First-principles data

Q: What does rev-vdW-DF2 give for the band of the torsion of OH bonded to Si (one mode per cell) at the reacting site after the step O-H* + Mo(NtBu)2(NMe2)2 → O-Mo(NtBu)2(NMe2)* + HNMe2 on hydroxylated (101) face of α-cristobalite SiO2 with 4.9 OH nm⁻² present as single silanols (1.6 nm² cell) (remark: not checked against measurements; the product may have lower forms)?
A: The infrared intensity I_⊥ (per cell, field perpendicular to the surface plane) is 2.5 km/mol.

Q: What does rev-vdW-DF2 give for the band of the bend of SiH bonded to three Si (8 modes per cell) beside the reacting site before the step BCl3(g) → BCl2* + Cl* (at two bonded surface atoms (bare Si and bare Si)) on Si(110) with adsorbed H covering the rest of the surface (1.3 nm² cell) (remark: not checked against measurements)?
A: The infrared intensity I_⊥ (per cell, field perpendicular to the surface plane) is 4.6 km/mol.